| Crystal | Symmetry | Case | Functional | Remark | Result |
|---|---|---|---|---|---|
| ScZnIn$_2$ | No. 63 | (001) face, film 12.4 angstroms in thickness | DFT (LDA) | doubtful: it includes the strain energy of another functional's geometry | surface energy 1.03 J/m2 |
| cubic uranium nitride | - | - | LDA (VWN) | - | net magnetic moment 0.47 μB/atom |
| ordered GaTe$_{0.125}$Se$_{0.625}$S$_{0.25}$ | No. 1 | neutral Te antisite on the Ga site (Te$_{Ga}$) (site 6 of 8), 32-atom supercell, elemental reference states | DFT (LDA) | doubtful: it includes the strain energy of another functional's geometry | formation energy 2.57 eV |
| Ti$_3$ZnCN | No. 164 | B at the C position (B$_{C}$), on 1 of 8 sublattice sites | DFT-r2SCAN | - | lattice constant a 3.055 Å; lattice constant c 18.23 Å; mean distance from the doped site to its 6 nearest neighbours 2.168 Å; change in volume per atom 0.576 % |
| MgRu$_2$Sn$_2$ | No. 127 | - | DFT-PBEsol | - | elastic constant C33 247.8 GPa; elastic constant C44 75.91 GPa; Poisson's ratio (Hill average) 0.338; longitudinal speed of sound in a polycrystal 5.008 km/s; transverse speed of sound in a polycrystal 2.475 km/s; elastic Debye temperature 317.9 K |
| TiNiSnS$_3$ | No. 11 | two-dimensional crystal, 1L | rVV10 | - | work function 4.09 eV |
| Hf2Zr5C7 | R-3m | neutral Zr vacancy (site 1 of 3), 42-atom cell, from the pure elements | PET-OMat-S (machine-learned potential) | - | formation energy 8.91 eV |
| Pd$_2$AgSe$_4$ | No. 227 | neutral Se vacancy (V$_{Se}$), 56-atom supercell, elemental reference states | DFT-PBEsol | doubtful | formation energy 1.51 eV |
| Hf$_2$ZrTaS$_8$ | No. 10 | La at the Hf position (La$_{Hf}$) (site 1 of 2), on 1 of 4 sublattice sites | HSE06+D3(BJ) | - | density of states within about 0.4 eV of the Fermi level 0.197 states/eV per atom |
| ordered In$_{0.25}$Ga$_{0.75}$Se$_{0.75}$S$_{0.25}$ | - | Fe at the Ga position (Fe$_{Ga}$) (next to 1 In, 1 S and 2 Se) in a sheet, on 1 of 12 sublattice sites | DFT-PBEsol | - | substitution energy 1.86 eV |
| chalcopyrite CuBSe2 | I-42d | Bi substituting for Se, 5% Bi | DFT-HSE06 | doubtful: a hybrid seldom loses a moment, so this one has probably kept a false state from its start | calculated widest gap near the Fermi level 1.663 eV; calculated gap between filled and empty levels 0.000 eV; net spin moment of the cell 0.000 μB; largest spin moment on one atom 0.000 μB |
| MgY$_2$Ni$_9$ | No. 160 | - | optB88-vdW | - | calculated band gap 0.00 eV |
| Nb3WMo4 | P4/mmm | Ta substituting for Mo (8-fold site), 12.5% Ta | HSE12s | - | density of states within about 0.4 eV of the Fermi level 0.525 states/eV per atom |
| Au$_2$Ag$_3$ | No. 12 | neutral Ag vacancy (V$_{Ag}$) (site 2 of 2), cell size N$_{atoms}$ = 30 | HSEsol | - | density of states within about 0.4 eV of the Fermi level 0.216 states/eV per atom |
| AsSe$_2$ | No. 12 | two-dimensional crystal, 2 layers thick | r2SCAN+rVV10 | - | mean electron effective mass 0.23 m_e |
| Sn2GeSi9 | P1 | In substituting for Sn (next to 2 Ge and 2 Si), 1 in 4 | rev-vdW-DF2 | - | calculated gap between filled and empty levels 0.000 eV |
| ordered AlAs$_{0.125}$P$_{0.375}$Sb$_{0.5}$ | No. 166 | - | PET-MAD-S 1.6 (machine-learned potential) | - | bulk modulus 78 GPa |
| TaMn$_2$Ga | No. 225 | neutral Mn vacancy (V$_{Mn}$), 32-atom supercell, elemental reference states | PET-OMat-S (machine-learned potential) | - | formation energy 1.29 eV |
| Ca2Ir3RhP4 | C222 | As substituting for P (site 1 of 3), 1 in 12 | DFT-HSE06 | - | density of states within about 0.4 eV of the Fermi level 0.293 states/eV per atom |
| Sn$_2$SbSe$_4$ | No. 43 | (100) face, film 6.9 angstroms in thickness | r2SCAN+rVV10 | doubtful: it includes the strain energy of another functional's geometry | surface energy 0.38 J/m2 |
| Nb$_3$Mo$_3$AgAl | No. 146 | neutral Ag vacancy (V$_{Ag}$), cell size N$_{atoms}$ = 32 | DFT-r2SCAN | - | mean outward shift of the defect site's first shell of neighbours -0.053 Å; largest shift of a host atom 0.292 Å |
| trirutile nickel tantalate | - | Pb at the Ni position (Pb$_{Ni}$), on 1 of 4 sublattice sites | DFT (LDA) | - | net spin moment of the cell 6 μB; largest spin moment on one atom 1.546 μB |
| NbW2ReSe8 | Imm2, no. 44 | neutral fluorine interstitial, calculated in a cell of 24 atoms | rVV10 | - | calculated gap between filled and empty levels 0.000 eV |
| Ca2AlBiO6 | P21/c | (010) surface, 5.6 Å film | DFT-PBEsol | - | electron affinity 4.25 eV |
| YPb$_2$SbO$_6$ | No. 12 | - | DFT-PBEsol | - | calculated widest gap near the Fermi level 2.213 eV; calculated gap between filled and empty levels 2.213 eV |
| TaNbRu | No. 42 | - | optB86b-vdW | doubtful: the average over energy may be far from the value at the Fermi level itself, and can even change the other way | density of states within about 0.4 eV of the Fermi level 0.877 states/eV per atom |
| Al$_3$B$_2$P$_4$As | No. 8 | Si at the Al position (Si$_{Al}$) (next to 1 As and 3 P), on 1 of 21 sublattice sites | DFT (LDA) | doubtful: it includes the strain energy of another functional's geometry | substitution energy 1.10 eV |
| AsP$_3$ | No. 8 | - | r2SCAN+D3(BJ) | - | lattice constant a 10.80 Å; lattice constant b 3.346 Å; lattice constant c 5.798 Å |
| Ca2Al2O5 | Ima2 | Hg substituting for Al (4-fold site), 1 in 8 | DFT-r2SCAN | doubtful: the moment doesn't fit the electron count, so bands are partly filled on this k-mesh | net spin moment of the cell 0.778 μB; largest spin moment on one atom 0.128 μB |
| Au$_4$ZnGe | No. 70 | neutral Ge antisite on the Zn site (Ge$_{Zn}$), cell size N$_{atoms}$ = 36 | DFT-PBEsol | - | mean outward shift of the defect site's first shell of neighbours 0.042 Å; largest shift of a host atom 0.072 Å |
| Zr$_5$Al$_3$ | No. 140 | (101) face, film 9.6 angstroms in thickness | DFT-r2SCAN | - | mean distance to the nearest neighbour 2.838 Å; distance between the film's outermost nuclei 8.224 Å; shortest distance between two atoms 2.711 Å |
| HfZrCSi | No. 123 | - | r2SCAN+SOC | doubtful: it includes the strain energy of another functional's geometry | formation energy -0.50 eV/atom |